Computed values

Calculations on a nanosheet of BiSbTe3 (#166) (1-layer slab) with LDA yield an electron affinity of 4.5 eV.
With optB88-vdW, we obtain for TlBiSeTe(11-20) surface (#160) (4.4 Å thick film) an electron affinity of 3.7 eV.
With PBEsol, we obtain for SrCaSbI(110) surface (#123) (16.5 Å thick film) an electron affinity of 3.2 eV.
Calculations on a sheet of W2S3Te (Pmn21) (2 layers) with LDA (remark: doubtful) yield an electron affinity of 5.3 eV.
Calculations on Ga3P2As(100) surface (#119) (5.8 Å thick film) with PBEsol yield an electron affinity of 5.0 eV.
With PBE, we obtain for the (010) surface of Mg2ZnO3 (Immm) (6.4 Å film) an electron affinity of 2.7 eV.
Calculations on a nanosheet of GeBiSbTe4 (#160) (number of layers: 2) with MS2 (remark: doubtful) yield an electron affinity of 4.2 eV.
With PBE+D4, we obtain for CsCNO(100) surface (#62) (11.7 Å thick film) an electron affinity of 1.3 eV.
With PBE, we obtain for ordered Si0.5Ge0.5(11-20) surface (#156) (6.0 Å film with H-terminated surfaces) an electron affinity of 3.2 eV.
With HSE06@PBE, we obtain for M'-YTaO4(010) surface (5.4 Å thick film) an electron affinity of 2.3 eV.
With PBEsol, we obtain for a nanosheet of BiSb3Te4Se2 an electron affinity of 4.5 eV.
Calculations on AlN(110) surface (#216) (15.5 Å thick film) with r²SCAN yield an electron affinity of 2.5 eV. As measured, AlN (wurtzite, P63mc) has an electron affinity of 1.9 eV (298 K).
With r²SCAN+D3(BJ), we obtain for the (001) surface of rock-salt CsCl (Fm-3m) (3.5 Å film) an electron affinity of 0.7 eV.
With PBE0@PBE, we obtain for GaAlB2N4(010) surface (#8) (4.2 Å thick film) an electron affinity of 3.2 eV.
Calculations on a nanosheet of In5GaSe6 (#8) (1-layer slab) with PBE+D3(BJ) (remark: doubtful) yield an electron affinity of 4.4 eV.
With PBE, we obtain for LiAgF2(100) surface (#31) (9.4 Å thick film) an electron affinity of 4.8 eV.